Computed values

We ran r2SCAN+SOC on monoclinic HfZr3V4C6N2 (space group Pm) (remark: doubtful: it includes the strain energy of another functional's geometry) and found that its ΔH_mix relative to Hf2V2C3N (R-3m) and Zr2V2C3N (R-3m) is 0.368 meV per atom.

When Zn substituting for Hg (site 1 of 3) in Cd2Hg5Te7 (space group I-4m2) (1 in 10) is calculated with vdW-DF-C09 (remark: doubtful: it includes the strain energy of another functional's geometry), the energy of substitution is -0.38 eV.

When Sc2Ti2MoAl3 (space group F222) is calculated with PBEsol, the ΔH_mix relative to Sc4MoAl3 (I4/mmm) and Ti4MoAl3 (I4/mmm) is 14.35 meV per atom.

We ran r2SCAN on the neutral point defect Vac_Sn in tetragonal MgCu2SnTe4 (space group P-42m) (32-atom cell) and found that its average outward breathing displacement of the defect's nearest neighbours is -0.099 Å and its largest displacement of a host atom is 0.154 Å.